Computed values

We ran HSE06 hybrid DFT on the (10-10) surface of V2W (space group P63/mmc) (4.2 Å film) and found that its DOS near EF (about ±0.2 eV) is 0.894 states/eV per atom.
We ran DFT (PBEsol) on the (001) surface of Pt5PdCu6 (space group P2/m) (13.0 Å film) and found that its surface energy per unit area is 1.7 J/m².
When Zr2Ir2CoNiAl2 (space group P-4m2) is calculated with r2SCAN meta-GGA, the DOS near EF (about ±0.4 eV) is 0.447 states/eV per atom, the spin polarisation in the vicinity of the Fermi level is 27.32 % and the highest spin moment of any atom is 1.441 μB.
We ran HSE06 hybrid DFT on Hᵢ× in RbScS₂O₈ (space group P3̄) (calculated in a cell of 36 atoms) (remark: doubtful: the cells may differ in a second way, such as a distortion that only some of them made, so their differences needn't come from the stated change) and found that its max. displacement of host atoms is 0.232 Å.
When a (001) slab of Sr₃Au₂Sn₂ (space group C2/m) (7.6 Å thick layer) is calculated with optB88-vdW (remark: doubtful: it includes the strain energy of another functional's geometry), the surface energy per unit area is 0.7 J/m².
We ran GAM on a neutral Au-on-Y antisite in YAu6Al (space group C2/m) (32-atom cell, from the pure elements) (remark: doubtful: it includes the strain energy of another functional's geometry) and found that its formation energy is 1.8 eV.
When Teᵢ× in TiSn₃S₆Te₂ (space group P3m1) (36-atom supercell, elemental reference states) is calculated with PET-OMat-S (machine-learned potential) (remark: doubtful: it includes the strain energy of another functional's geometry), the formation energy is 1.8 eV.
When Ca substituting for K in KCuBi2S4 (space group P21) (1 in 4) is calculated with PBEsol+D3(BJ) (remark: doubtful: it includes the strain energy of another functional's geometry), the ΔE_sub is -1.1 eV.